Simulation summary

Calculations on CrZrCN in R3m, #160 with DFT (PBEsol) (remark: not the ground state) yield a C12 of 135.5 GPa, a C13 of 133.3 GPa, a C33 of 411.1 GPa, a C44 of 174.2 GPa, a maximum local spin moment of 1.963 μ_B and a νH of 0.222. With DFT (PBEsol), we obtain for VZnGa2 in P4/mmm, #123 a C12 of 97.32 GPa, a C13 of 101.2 GPa, a C33 of 187.9 GPa, a C44 of 69.23 GPa, a maximum local spin moment of 0.521 μ_B and an intraband plasma frequency ωp (isotropic average) of 4.730 eV. Calculations on ScPtCoIn in F-43m, #216 with GAM yield a C12 of 86.68 GPa, a C44 of 93.85 GPa, a maximum local spin moment of 1.365 μ_B, a νH of 0.253, a longitudinal sound velocity vl (polycrystalline) of 4.509 km s⁻¹ and a polycrystalline shear wave velocity of 2.592 km s⁻¹. Calculations on MnCu2Ga in P4/mmm, #123 with DFT (PBEsol) (remark: not the ground state) yield a C12 of 127.9 GPa, a C13 of 118.9 GPa, a C33 of 225.5 GPa, a C44 of 92.12 GPa, a maximum local spin moment of 2.542 μ_B and a νH of 0.303.